Simulation summary

[DFT-r2SCAN] CuGaSe2 (P-4m2): lowest optical phonon at the zone centre (negative if imaginary) = 65.28 cm⁻¹
[DFT-PBEsol] La2Fe2Al2C (No. 12), -0.8% isotropic strain within the (001) plane: lowest optical phonon at the zone centre (negative if imaginary) = 103.2 cm⁻¹
[PET-MAD-S 1.6 (machine-learned potential)] TaNbSiGe (No. 25): lowest optical phonon at the zone centre (negative if imaginary) = 132.4 cm⁻¹
[DFT-PBEsol] V5Ni (P2/m), +1.5% biaxial strain in the (001) plane (remark: doubtful: it relaxed to a cell whose proportions differ from the given one's by over 8%): lowest optical phonon at the zone centre (negative if imaginary) = 140.5 cm⁻¹
[r2SCAN+rVV10] TaWSe2Te2 (No. 156), -1% isotropic strain within the (0001) plane: lowest optical phonon at the zone centre (negative if imaginary) = 19.52 cm⁻¹
[rVV10] ScBi3Se4Te2 (Cm): lowest optical phonon at the zone centre (negative if imaginary) = 35.84 cm⁻¹
[DFT-r2SCAN] Ag2ZnGeS2Te2 (No. 42): lowest optical phonon at the zone centre (negative if imaginary) = 24.30 cm⁻¹
[PET-OMAD-S (machine-learned potential)] Hf2TiPt9 (No. 164): lowest optical phonon at the zone centre (negative if imaginary) = 72.87 cm⁻¹
[DFT-PBEsol] Rb3KI4 (No. 65), -3% isotropic strain within the (001) plane: lowest optical phonon at the zone centre (negative if imaginary) = 17.26 cm⁻¹, mean electronic relative permittivity = 2.948, long-wavelength refractive index (mean over directions) = 1.717
[r2SCAN+D3(BJ)] Nb2O2IBr3 (No. 1): lowest optical phonon at the zone centre (negative if imaginary) = 63.30 cm⁻¹
[DFT-PBEsol] BaTiAs2O8 (No. 164): lowest optical phonon at the zone centre (negative if imaginary) = -92.78 cm⁻¹, mean electronic relative permittivity = 3.928, long-wavelength refractive index (mean over directions) = 1.982, birefringence (extraordinary less ordinary index) = -0.084
[DFT-r2SCAN] Zn2Ge (Fm-3m), on the lattice of Zn2Si: lowest optical phonon at the zone centre (negative if imaginary) = 145.2 cm⁻¹
[DFT (LDA)] CuH2N (P-421m) (remark: doubtful: it relaxed to a cell whose proportions differ from the given one's by over 8%): lowest optical phonon at the zone centre (negative if imaginary) = -247.9 cm⁻¹
[SevenNet-0 (machine-learned potential)] PdNiAuIn (No. 47) (remark: doubtful: it relaxed to a cell whose proportions differ from the given one's by over 8%): lowest optical phonon at the zone centre (negative if imaginary) = 45.50 cm⁻¹
[BEEF-vdW] dihafnium silicide (No. 140), -1.2% isotropic strain within the (001) plane: lowest optical phonon at the zone centre (negative if imaginary) = 110.7 cm⁻¹
[SevenNet-0 (machine-learned potential)] In4NPAs2 (R3m), -2% uniaxial strain along [1-100]: lowest optical phonon at the zone centre (negative if imaginary) = 23.27 cm⁻¹
[PET-OMat-S (machine-learned potential)] Ca2AgIn (No. 123): lowest optical phonon at the zone centre (negative if imaginary) = 69.43 cm⁻¹
[DFT-r2SCAN] Hf2ZrIn3 (No. 65): lowest optical phonon at the zone centre (negative if imaginary) = 106.0 cm⁻¹
[DFT-r2SCAN] Ba2GeSe4 (Ama2), -2.4% biaxial strain in the (001) plane, other dimensions held: lowest optical phonon at the zone centre (negative if imaginary) = 32.93 cm⁻¹, mean electronic relative permittivity = 5.476, long-wavelength refractive index (mean over directions) = 2.340
[DFT-PBEsol] Mg2SnZnO4 (Pmm2): lowest optical phonon at the zone centre (negative if imaginary) = 92.44 cm⁻¹, mean electronic relative permittivity = 6.049, long-wavelength refractive index (mean over directions) = 2.459
[DFT-r2SCAN] Al5P2AsSb2 (No. 160), in the unit cell of Ga5P2AsSb2: lowest optical phonon at the zone centre (negative if imaginary) = 43.95 cm⁻¹
[PET-OMAD-S (machine-learned potential)] TiTa2C2 (No. 71), in the unit cell of HfTa2C2: lowest optical phonon at the zone centre (negative if imaginary) = 160.8 cm⁻¹
[DFT-HSE06] CsNa2Bi (No. 59), external pressure of 6 GPa (remark: doubtful: the result may have an error that comes from the set-up or the analysis): lowest optical phonon at the zone centre (negative if imaginary) = 81.14 cm⁻¹
[HSE06+D3(BJ)] ScAs3S6 (R3m), on the lattice of ScAs3Se6: lowest optical phonon at the zone centre (negative if imaginary) = -128.1 cm⁻¹
[DFT-PBEsol] Au2Mg3 (No. 166), in the unit cell of Au2Ag3: lowest optical phonon at the zone centre (negative if imaginary) = 30.21 cm⁻¹
[DFT-HSE06] In2Al2PAs3 (No. 156), +2.4% isotropic strain within the (10-10) plane: lowest optical phonon at the zone centre (negative if imaginary) = 44.81 cm⁻¹
[DFT-PBEsol] AuInTe4 (No. 12): lowest optical phonon at the zone centre (negative if imaginary) = -41.34 cm⁻¹
[r2SCAN+D3(BJ)-ATM] zinc silicate phase II, external pressure of 9 GPa: lowest optical phonon at the zone centre (negative if imaginary) = 80.47 cm⁻¹, mean electronic relative permittivity = 3.215, long-wavelength refractive index (mean over directions) = 1.793, birefringence (extraordinary less ordinary index) = -0.019; vs measured: Zn2SiO4 (willemite, R-3) at ambient pressure: refractive index = 1.7 (single crystal, at 589 nm, single value for birefringent crystal), size of the birefringence = 0.03 (at 589 nm)
[MACE-MPA-0 (machine-learned potential)] CsPS2 (R-3m): lowest optical phonon at the zone centre (negative if imaginary) = -172.8 cm⁻¹
[DFT-PBEsol] AuBiOS (No. 67): lowest optical phonon at the zone centre (negative if imaginary) = 13.67 cm⁻¹
[DFT-HSE06] MgZrRu4 (No. 216), ε_biax = +3% in the (001) plane, all other strains zero: lowest optical phonon at the zone centre (negative if imaginary) = -85.15 cm⁻¹
[DFT-HSE06] niobium digermanide (No. 70): lowest optical phonon at the zone centre (negative if imaginary) = 103.9 cm⁻¹